{"formula": "L10 PdZn", "sg": "P4/mmm", "case": "r2SCAN structure", "xc": "LAK + Boltzmann transport with a constant mean free path", "remark": "the same calculation in r2SCAN missed its lab check; the mean Hall coefficient's sign depends on the scattering that is assumed; so anisotropic that a polycrystal's value can lie far from the mean", "ordinary Hall coefficient for B ∥ a and ωcτ ≪ 1 at 295 K (RH < 0 for electrons) [×10⁻¹⁰ m³/C]": -0.427, "low-field ordinary RH (295 K, H ∥ c) [×10⁻¹⁰ m³/C]": 0.572, "ordinary Hall coefficient R0 in the weak-field limit at 295 K, averaged over directions (negative for electron-like carriers) [×10⁻¹⁰ m³/C]": -0.094}